DFT results

[r2SCAN+rVV10] clean (110) surface of W, reaction AlMe* → Al* + Me* (further dissociation; following AlMe3 → AlMe2* + Me* and then AlMe2* → AlMe* + Me*; the grafted Al is bonded to four W of the surface), 1.13 nm² cell: transition-state interatomic distance of the Al–C bond broken in the reaction = 2.21 Å, lower bound on the imaginary frequency of the transition state = 100 cm⁻¹